DFT results

Task: estimate the r2SCAN+SOC + Boltzmann transport result for LaNi₂Si (R-3m) (remark: the same calculation in r2SCAN missed its lab check).
Answer: electron mean free path at 295 K, as ρλ over the phonon-limited resistivity (along a) 7.54 nm, electron mean free path at 295 K, as ρλ over the phonon-limited resistivity (along c) 5.52 nm, current-weighted electron mean free path at 295 K (along a) 8.37 nm and current-weighted electron mean free path at 295 K (along c) 6.36 nm

Task: estimate the PBEsol + Boltzmann transport result for LiIrIn₂ (Fm-3m) (remark: the same calculation in r2SCAN missed its lab check).
Answer: electron mean free path at 295 K, as ρλ over the phonon-limited resistivity 11.0 nm and current-weighted electron mean free path at 295 K 12.0 nm

Q: What does RPBE + Boltzmann transport give for Cu₂Al₃ (P-3m1) (remark: the same calculation in r2SCAN missed its lab check)?
A: The electron mean free path at 295 K, as ρλ over the phonon-limited resistivity (along a) is 14.9 nm, the electron mean free path at 295 K, as ρλ over the phonon-limited resistivity (along c) is 13.5 nm, the current-weighted electron mean free path at 295 K (along a) is 16.2 nm and the current-weighted electron mean free path at 295 K (along c) is 15.3 nm.

Task: estimate the r2SCAN + Boltzmann transport result for YCo₂B₂ (I4/mmm) (remark: this method missed its lab check).
Answer: electron mean free path at 295 K, as ρλ over the phonon-limited resistivity (along a) 12.5 nm, electron mean free path at 295 K, as ρλ over the phonon-limited resistivity (along c) 10.8 nm, current-weighted electron mean free path at 295 K (along a) 13.0 nm and current-weighted electron mean free path at 295 K (along c) 11.6 nm

Q: What does r2SCAN + Boltzmann transport give for Au2Be (I4/mmm) (remark: this method missed its lab check)?
A: The electron mean free path at 295 K, as ρλ over the phonon-limited resistivity (along a) is 10.6 nm, the electron mean free path at 295 K, as ρλ over the phonon-limited resistivity (along c) is 10.6 nm, the current-weighted electron mean free path at 295 K (along a) is 11.3 nm and the current-weighted electron mean free path at 295 K (along c) is 10.8 nm.

Task: estimate the RPBE + Boltzmann transport result for SrNi₂Ge (P6₃/mmc) (remark: the same calculation in r2SCAN missed its lab check).
Answer: electron mean free path at 295 K, as ρλ over the phonon-limited resistivity (along a) 9.02 nm, electron mean free path at 295 K, as ρλ over the phonon-limited resistivity (along c) 7.23 nm, current-weighted electron mean free path at 295 K (along a) 9.23 nm and current-weighted electron mean free path at 295 K (along c) 9.55 nm

Q: What does RPBE + Boltzmann transport give for A15 Mo3Si (Pm-3n) (remark: the same calculation in r2SCAN missed its lab check)?
A: The electron mean free path at 295 K, as ρλ over the phonon-limited resistivity is 6.84 nm and the current-weighted electron mean free path at 295 K is 7.12 nm.

Task: estimate the PBEsol + Boltzmann transport result for CaPd₅ (P6/mmm) (remark: the same calculation in r2SCAN missed its lab check).
Answer: electron mean free path at 295 K, as ρλ over the phonon-limited resistivity (along a) 6.03 nm, electron mean free path at 295 K, as ρλ over the phonon-limited resistivity (along c) 4.65 nm, current-weighted electron mean free path at 295 K (along a) 7.18 nm and current-weighted electron mean free path at 295 K (along c) 5.21 nm